Calculated properties

- ordered In0.75Ga0.25Te0.5Se0.25S0.25 (Cm): MS0 (remark: doubtful: it includes the strain energy of another functional's geometry) energy of mixing from In3GaTe2Se2 and In3GaTe2S2 in the Cm structure -3.017 meV/atom